Simulation summary

compound, symmetry, theory, result
MgFeAlCr3O8, P1, HSE, computed least direct gap 3.26 eV
C9H11MnN9O2, C2/c, r²SCAN+rVV10 shifted to the HSE06 gap, onset of direct absorption at 1 per μm 2.96 eV; computed onset above band gap 0.13 eV; onset of direct absorption at 10 per μm 4.10 eV; direct absorption at 589 nm 0.00 per μm; efficiency of an ideal solar cell 0.5 μm thick by direct absorption 3.5 %
Ba4Co6F19 (barium cobalt fluoride), C2, r²SCAN+U shifted to the HSE06 gap, refractive index at long wavelengths 1.63; electronic permittivity 2.65; refractive index at 589 nm 2.37; birefringence at long wavelengths 0.180; birefringence at 589 nm 2.336; onset of direct absorption at 1 per μm 2.09 eV
Cs2CO3, P21/c, r²SCAN shifted to the HSE06 gap, onset of direct absorption at 1 per μm 6.47 eV; computed onset above band gap 1.39 eV; onset of direct absorption at 10 per μm 7.35 eV; direct absorption at 589 nm 0.00 per μm; efficiency of an ideal solar cell 0.5 μm thick by direct absorption 0.0 %
PbN2Cl2, C2/m, r²SCAN+rVV10 shifted to the HSE06 gap, refractive index at long wavelengths 1.80; electronic permittivity 3.23; refractive index at 589 nm 1.84; birefringence at long wavelengths 0.109; birefringence at 589 nm 0.119; Abbe number 24
YFe2GaC (yttrium iron gallium carbide), Cmcm, r²SCAN, resistivity times mean free path along worst axis 55.7 ×10⁻¹⁶ Ω m²
Cs2SeBr2Cl4, I4/mmm, r²SCAN+rVV10, computed least direct gap 2.59 eV
C18H12ClN5, P-1, r²SCAN+rVV10 shifted to the HSE06 gap, refractive index at 589 nm (at 21° from a) 1.70; refractive index at 589 nm (at 24° from c) 1.99; refractive index at 589 nm (at 52° from b) 2.04